Simulation summary

Q: What does rev-vdW-DF2 give for the Ni(PF3)4* → Ni(PF3)3* + PF3* step on a mixed Ni/Si-terminated NiSi(111) slab carrying 2.6 co-adsorbed H per nm² (simulation cell of 1.54 nm² in the surface plane)?
A: The breaking Ni-P bond distance at the TS is 3.26 Å, the imaginary frequency of the transition state (magnitude, rigid slab) is 44 cm^-1, the q_ads(TS), net Bader charge is -0.15 e and the ZPE correction to Ea,fwd is -0.06 eV.